Computed values

a Si dangling bond (backed by two Si and one O) near the interface of HfO2 on Si(001), 0.6 Å into the Si from interface 2, the lower (001) face of Si against HfO2, total charge -1, reaction: Si-H → H in one of that atom's back bonds
functional: r2SCAN
remark: one path at one site in one model; a carrier stays in the bands, so the reacting atoms have another charge; the same calculation in HSE06 missed its lab check
forward energy barrier: 2.01 eV
E_a,rev: 0.08 eV
energy of the final state relative to the initial state: 1.93 eV

amorphous HfO2 bearing 6.7 fluorine atoms per square nanometer, surface Hf atom (bonded to 3 O and 4 F, and to Cl of the adsorbate; 2.7 Å below the adsorbate-free surface's top heavy atom) beside intact adsorbed HCl, coverage 0.84 per nm²
functional: HSE06 ΔSCF on r²SCAN+rVV10 geometries
remark: its lab check passed, but had no case like this; one small patch, and a learned potential made the glass; the surface is metastable, as it has a lower form; its calibration, in a metal, may not carry over; at best metastable, as a reacted form is lower; less sure for a transition metal in a compound
Hf 4f7/2 binding energy (referenced to the vacuum level of the adsorbate-free surface, calibrated to one measured line): 22.86 eV

oxygen vacancy in amorphous In2O3, Fermi level at the conduction band minimum, against ½O2
functional: HSE06 (relaxed in HSE06)
remark: a learned potential made the glass; not checked against measurements
sample-to-sample standard deviation of the lowest-energy-site formation energy, charge state +2: 0.21 eV

amorphous 10:1:1 indium-gallium-zinc oxide, In atom (bonded to 5 O and 1 H; to 5 O without the defect; 2.13 Å from the defect) at an O vacancy holding one H (charge -1; as H on metal; the missing O was bonded to 3 In and 1 Ga; nearest metals In at 1.8 Å, Ga at 1.9 Å, In at 2.4 Å, In at 2.8 Å and In at 3.4 Å)
functional: r2SCAN
remark: such values missed their lab check, which had only other elements; a learned potential made the glass; it may ionize in a larger cell; metals trap two of the electrons, and in HSE06 such forms are almost never as stable as charge +1
C_Q (e²qQ/h) of ¹¹⁵In: -300 MHz
electric field gradient asymmetry parameter: 0.25

In-Zn-O in the amorphous phase (In:Zn at. ratio 1:3), Zn atom (bonded to 4 O; 3.31 Å from the defect) at an O vacancy (charge +2; the missing O was bonded to 1 In and 4 Zn; nearest metals Zn at 2.0 Å, Zn at 2.1 Å, Zn at 2.3 Å, In at 2.4 Å and Zn at 3.0 Å)
functional: LAK on r²SCAN geometries
remark: such values missed their lab check; a learned potential made the glass; includes a lasting rearrangement of the glass
⁶⁷Zn quadrupole coupling constant (C_Q): 14.0 MHz

Ru substituting for Al at the coincidence interface of Al-terminated θ-CuAl2(001) with two sheets of graphene, one solute atom per 1.08 nm², matched at 3:20 surface cells, rotated by 15°, graphene strained by 3.5% and -0.4%
functional: r²SCAN+rVV10
remark: not checked against measurements; an idealized interface, with no sites tried inside the graphene
solute segregation energy to the energetically preferred site from a substitutional site in bulk CuAl2 (negative if bound): -0.17 eV

β-Si3N4(10-10) with 4.5 NH2 and 4.5 NH per nm², Cl atom (bonded to Si; one of 4 alike) of intact adsorbed SiCl4, coverage 0.76 per nm²
functional: HSE06 ΔSCF on r²SCAN+rVV10 geometries
remark: its lab check passed, but had no case like this
Cl 2p3/2 binding energy (referenced to the vacuum level of the adsorbate-free surface, calibrated to one measured line): 202.42 eV

Co(0001) (clean surface), ordered monolayer of the carboxylic acid C12H24O3 (R-COOH → RCOO* + ½ H2, R = 11-hydroxyundecyl), 4.76 molecules per nm², 1 per cell
functional: BEEF-vdW on rev-vdW-DF2 geometries
remark: not checked against measurements
energy change per molecule on reaction of the gas with the uncoated surface (negative if energy is released): -1.53 eV
work function of the surface without the monolayer: 5.14 eV

transition state no. 3 for the aqueous hydrolysis of the Si-Ge bond in the SiGe cluster model Si(OH)3-Ge(GeH3)3 by H2O, 3 further explicit waters, in pure water, associative path; at this point: H transfer
functional: ωB97M-V/SMD//B3LYP-D4
central Si atomic charge (IAO): 1.94 e
IAO charge q(Ge) of the leaving atom: -0.45 e

otherwise adsorbate-free GaSb(110) surface, reaction PH3(g) + Cl* → PH2* + HCl(g) (exchange with a surface group; the molecule's H atom bonds to the surface group's Cl atom, and the rest of the molecule stays on the surface) at a surface Ga atom, a neighbouring Sb bears H, 1.58 nm² cell
functional: HSE06-D3(BJ)//r²SCAN+rVV10
remark: not checked against measurements; the saddle may be that of another motion
barrier height referenced to the adsorbed state: 1.18 eV
transition-state energy relative to the separated reactants: 0.03 eV
barrier for the back reaction of the adsorbed products: 0.00 eV
overall kinetic barrier for reaction and desorption (largest cumulative climb between any state and a later one): 1.78 eV

gaseous CH2FO, name: fluoromethoxy radical
functional: G0W0@ωB97X-D3(BJ)//ωB97X-D3(BJ)
remark: not checked against measurements
BE of occupied level 13 (levels counted from the highest, degeneracies grouped): 23.0 eV
BE of occupied level 14 (levels counted from the highest, degeneracies grouped): 32.1 eV
BE of occupied level 15 (levels counted from the highest, degeneracies grouped): 33.6 eV
BE of occupied level 16 (levels counted from the highest, degeneracies grouped): 38.2 eV

elementary step CH2C(CH)CH2* → CH2C(C)CH2* + H* on the Al/Cu-terminated η2-CuAl(001) surface, with cell axes ordered b < c < a
functional: optB88-vdW//rev-vdW-DF2
remark: the same calculation in rev-vdW-DF2 missed its lab check
reaction barrier measured from the adsorbed reactant: 1.52 eV

cubic BAs in F-43m, No. 216, As-site N in the core of the 30° As-core Shockley partial, Burgers vector 1/6⟨112⟩, line along ⟨110⟩, glide plane (111), core structure: glide set, with its core atoms paired along the line, one defect per 13.5 Å of line
functional: r2SCAN
remark: this method missed its lab check in Si
E_b to the dislocation (q = 0, E_b > 0 attractive): 0.82 eV

rutile GeO2 in P42/mnm, Ga on Ge's site next to Ga on Ge's site, in its lowest form at each charge
functional: r2SCAN
remark: the pair may not be bound; not checked against measurements
lowest eigenvalue of the elastic dipole tensor in charge state -2, with the Fermi level at the VBM (positive for lattice expansion): 9.8 eV
intermediate principal double-force moment of the defect (elastic dipole, positive = expansive), charge -2, Fermi level at the top of the valence band: 10.4 eV
largest principal value of the elastic dipole tensor in charge state -2 with the Fermi level at the VBM (positive for lattice expansion): 12.5 eV

substrate-free cubic CeO2 film (Fm-3m fluorite phase, (100) orientation, 6 cation layers), in-plane lattice relaxed, with areas as cut, bare
functional: one-shot HSE06 on r²SCAN+rVV10 orbitals and geometries
remark: this method missed its lab check; the k-mesh can miss a band edge
IP (bulk VBM, average of both sides): 8.30 eV

tetragonal BaTiO3, rhodium substitutional on barium (Rh_Ba), with the pure elements as reservoirs
functional: HSE06
remark: the perfect host is probably unstable at 0 K; a hybrid suits this metal reservoir poorly; not checked against measurements
midgap formation energy: 6.47 eV
favoured charge state with the Fermi energy at the middle of the band gap: 1 e
formation energy at the VBM for charge state +3: 3.81 eV
formation energy at the VBM for charge state +2: 4.10 eV
formation energy at the VBM for charge state +1: 4.80 eV
formation energy at the VBM for charge state 0: 6.66 eV